First-principles data

| formula | symmetry | system | theory | surface energy σ [J m⁻²] |
|---|---|---|---|---|
| Ti4AgGa7Al4 | P-42m | (111) surface | r2SCAN meta-GGA | 1.6 |
| ThSiO4(103) slab | I41/a, #88 | - | r2SCAN meta-GGA | 1.2 |